Simulation summary

At the DFT-r2SCAN level, the (010) surface of Ta35MoN18 (Cm) shows a surface energy per unit area of 3.02 J/m2. At the DFT-r2SCAN level, Zr3InS6(0001) (P-31m) shows a surface energy per unit area of 0.06 J/m2.